Computed values

According to TM, orthorhombic ordered Hf1.5Zr0.5Ti2Al3 in Imm2, no. 44 (remark: doubtful: it includes the strain energy of another functional's geometry) has an energy of mixing from Hf2Ti2Al3 and Zr2Ti2Al3 in the P6/mmm structure of 0.517 meV/atom.